First-principles data

r²SCAN+U+rVV10 gives alpha-copper(II) orthovanadate a mass density of 4.59 g cm⁻³ and an energy relative to competing phases of 11 meV atom⁻¹. In the lab, it shows a density of 4.5 g/cm³ (mcbirneyite, calculated from X-ray cell).

revTPSS predicts that Ga3 Nb5 (I4/mcm, no. 140) has a mass density of 8.45 g cm⁻³ and a density of states at the Fermi level of 0.58 per eV per atom.

r2SCAN gives Ge1 O8 Sn6 (P6_3mc, no. 186) a mass density of 5.23 g cm⁻³, an energy relative to competing phases of 41 meV atom⁻¹ and a cohesive energy Ec of 4.53 eV/atom.

r2SCAN predicts that Sc2C (R-3m) has a mass density of 3.18 g cm⁻³, a cohesive energy Ec of 5.80 eV/atom and a density of states at the Fermi level of 0.544 per eV per atom.

r²SCAN+rVV10 predicts that As3 Rb1 Sn3 (Pnma, no. 62) has a mass density of 5.28 g cm⁻³, an energy relative to competing phases of -46 meV atom⁻¹ and a cohesive energy Ec of 3.25 eV/atom.

r2SCAN gives O15 Sn5 Ti3 Zr2 (Pmm2, no. 25) a mass density of 5.61 g cm⁻³, an energy relative to competing phases of 149 meV atom⁻¹ and a cohesive energy Ec of 5.88 eV/atom.

r2SCAN predicts that TiCu2 (Cmcm) has a mass density of 7.38 g cm⁻³, an energy relative to competing phases of -9 meV atom⁻¹, a cohesive energy Ec of 4.28 eV/atom and a density of states at the Fermi level of 0.30 per eV per atom.

r2SCAN predicts that Ag2 Li3 (P4/mmm, no. 123) has a mass density of 4.78 g cm⁻³, an energy relative to competing phases of 25 meV atom⁻¹, a cohesive energy Ec of 2.23 eV/atom and a density of states at the Fermi level of 0.31 per eV per atom.